Within r2SCAN and HSE06, Sr3O2(PO4) (Cmc21, no. 36) (remark: signs depend on the cell's orientation) is found to have a piezoelectric polarisation per unit strain, e15 of 0.09 C/m², a piezoelectric polarisation per unit strain, e24 of -0.22 C/m², a piezoelectric polarisation per unit strain, e31 of -0.22 C/m², a piezoelectric polarisation per unit strain, e32 of -0.43 C/m² and a piezoelectric polarisation per unit strain, e33 of -0.51 C/m².
Within r2SCAN+rVV10, Ge3TeSe2 (P3m1) (at 300 K) is found to have a lattice contribution to the thermal conductivity along a within one grain of size 100 nm of 2.2 W/mK, a lattice thermal conductivity κ_L of an individual 100 nm crystallite along the b axis of 2.2 W/mK and a c-axis lattice thermal conductivity of a single 100 nm grain of 1.0 W/mK.